Formula & Case & Method & Remark & Adsorption energy (negative if bound) [eV] \\
\hline
Ru(cod)(CO)3 adsorbed on Ru(0001) precovered with 1.3 cod per nm² & 1.59 nm² cell, cod: 1,5-cyclooctadiene & RPBE//rev-vdW-DF2 & the same calculation in rev-vdW-DF2 missed its lab check on clean surfaces; an adsorbed state may be short-lived & -1.00 \\